First-principles data

Hf2Zr2Se5Te3 [Pm, no. 6] / vdW-DF-cx (remark: doubtful: it includes the strain energy of another functional's geometry) / formation energy: -1.15 eV/atom
HfNiAs [P63/mmc, no. 194] / PET-OMat-S (machine-learned potential) / formation energy: -0.75 eV/atom
beta-silyl rubidium / LDA / formation energy: -0.23 eV/atom
Pt8Ni2ZnHg [I4/mmm, no. 139] / MACE-MPA-0 (machine-learned potential) / formation energy: -0.10 eV/atom
InGa3Sb4 [P3m1, no. 156] / vdW-DF3-opt1 / formation energy: -0.08 eV/atom
potassium tetrafluoroaurate(III) [I4/mcm, no. 140] / SevenNet-l3i5 (machine-learned potential) / formation energy: -1.83 eV/atom
V2Pd2C [R-3m, no. 166] / r²SCAN / formation energy: -0.45 eV/atom
Mn2NiSn [F-43m, no. 216] / r²SCAN (remark: not the ground state) / formation energy: -0.01 eV/atom
RbNa2F3 [Immm, no. 71] / PBEsol / formation energy: -2.66 eV/atom
ReAlSn [I4mm] / r²SCAN / formation energy: -0.03 eV/atom
PbCdSnS3 [P3m1, no. 156] / HSE06 (remark: doubtful: it includes the strain energy of another functional's geometry) / formation energy: -0.47 eV/atom
Li3MoSe3F3 [R3] / LDA (remark: doubtful: it includes the strain energy of another functional's geometry) / formation energy: -1.69 eV/atom